## AgBS₂ (I4̄2d)
AFQMC on cohesion (with the RPA's size correction) results
E_coh (AFQMC): 4.09 eV atom⁻¹
relative correlation contribution to the cohesive energy: 43 %